Computed values

compound, space group, method, remark, average electron effective mass [m_e]
SrCaSi, F-43m, GLLB-SC, -, 0.52
Pb4SSe2Te, P4/mmm, r2SCAN+rVV10, -, 0.14
Sr3P2, P-3m1, DFT-PBEsol, -, 0.43
tetragonal Na2HgSnSe4, I-4, DFT (LDA), -, 0.18
triclinic Sb2InS4Cl, P-1, DFT-PBEsol, -, 0.24
monoclinic Sc2Si2O7, P21/c, DFT-r2SCAN, doubtful, 3.38
Sc2MoO6, P42/mnm, WC, -, 2.06
trigonal CaBi2O6, P-31m, SCAN+rVV10, -, 0.36
trigonal Sr5Ta3SbO15, P3m1, GAM, -, 0.99
TeSe3O8, C2, DFT-r2SCAN, doubtful, 1.99
Bi3SbS2Se4, Pm, rVV10, -, 0.18
monoclinic HBiSe2O6, Cc, DFT (LDA), doubtful, 1.37
Ga4Si2SeS, I-4, vdW-DF2, -, 0.03
YMoN3, P21/m, DFT-PBEsol, -, 0.78
orthorhombic Li2SrAsH, Cmcm, DFT-HSE06, -, 0.73
triclinic Mg4ZnSSe4, P1, AK13, -, 0.40